Computed values

Crystal, Symmetry, Theory, "Near-Fermi-level density of states (DOS, window half-width ≈ 0.2 eV) [states/eV per atom]"
TaNbWAg₃, Pm, LAK, 0.817